Calculated properties

crystal & space group & theory & result \\
\hline
Hf3GeO8 & I-42m & r2SCAN for the defects, against the other code's G0W0 band edges & p-type doping limit above the G0W0 VBM 1.96 eV \\
Zr₃GeO₈ & I4̄2m & r2SCAN for the defects, against the other code's G0W0 band edges & p-type doping limit above the G0W0 VBM 1.88 eV; n-type doping limit below the G0W0 CBM 1.40 eV \\